DFT results

Task: estimate the r2SCAN+D3(BJ) result for Al2Ga4P3As3 (space group Pm) (+3.6% uniaxial strain along [100]).
Answer: hole mass (harmonic mean over directions) 0.203 m_e

Task: estimate the GFN1-xTB (tight binding) result for 3R-molybdenum diselenide (+2% uniaxial strain along [0001]) (remark: doubtful: it relaxed to a cell whose proportions differ from the given one's by over 8%).
Answer: hole mass (harmonic mean over directions) 1.601 m_e, energy relative to the unstrained cell 1.408 meV/atom and uniaxial stress, positive in tension 1.080 GPa
Experimentally, MoSe2 (phase not stated) has a hole mass of 0.67 m_e (monolayer, spin-resolved, lighter of two spin-split valence bands).

Task: estimate the HSE06 result for BiLi9Sb2 (space group Immm) (+1.5% biaxial strain in the (001) plane) (remark: doubtful: the k-points may have missed a band edge, or a crossing of bands).
Answer: hole mass (harmonic mean over directions) 0.247 m_e

Task: estimate the r2SCAN+rVV10 result for C6Al2Cl10N2S4 (space group P-1) (remark: doubtful).
Answer: hole mass (harmonic mean over directions) 2.869 m_e

Q: What does r²SCAN give for silver metaphosphate (AgPO3) (space group R-3) (remark: doubtful)?
A: The hole mass (harmonic mean over directions) is 1.539 m_e.

Q: What does GLLB-SC give for BaPb2Te3 (space group P-3m1) (+1% biaxial strain in the (0001) plane) (remark: doubtful)?
A: The hole mass (harmonic mean over directions) is 0.389 m_e.

Q: What does HSE06+D3 give for SiH3F (space group P21/c) (+2.25% shear strain between [001] and [010]) (remark: doubtful)?
A: The hole mass (harmonic mean over directions) is 2.746 m_e.

Q: What does r²SCAN give for CaB2S4 (space group I4/m)?
A: The hole mass (harmonic mean over directions) is 1.073 m_e.

Task: estimate the r²SCAN result for Zn4Pb3S7 (space group Cm).
Answer: hole mass (harmonic mean over directions) 1.154 m_e

Q: What does r²SCAN give for YTaO4 (space group Cmc21) (on the lattice of BiTaO4) (remark: doubtful)?
A: The hole mass (harmonic mean over directions) is 3.146 m_e.

Q: What does LDA give for PbHgMg4Se4Te2 (space group Cm) (-1.5% biaxial strain in the (010) plane) (remark: doubtful)?
A: The hole mass (harmonic mean over directions) is 1.342 m_e.

Task: estimate the r²SCAN result for CuAu2AsO4 (space group P1) (remark: doubtful: the gap is so narrow that the bands may be inverted).
Answer: hole mass (harmonic mean over directions) 0.835 m_e

Q: What does PBEsol give for Rb3KZn2Pb2 (space group Pm) (-2.25% biaxial strain in the (001) plane) (remark: doubtful: the gap is so narrow that the bands may be inverted)?
A: The hole mass (harmonic mean over directions) is 1.141 m_e.

Q: What does non-SCC DFTB+LJ (tight binding) give for C18H12N4 (space group P-1) (+3% biaxial strain in the (001) plane) (remark: doubtful)?
A: The hole mass (harmonic mean over directions) is 7.018 m_e.

Task: estimate the rev-vdW-DF2 result for Ge4S3Se (space group Pmm2) (remark: doubtful).
Answer: hole mass (harmonic mean over directions) 0.139 m_e

Task: estimate the PBEsol+D4 result for ZnMg4SeTe4 (space group Cm) (+2.25% biaxial strain in the (001) plane).
Answer: hole mass (harmonic mean over directions) 0.391 m_e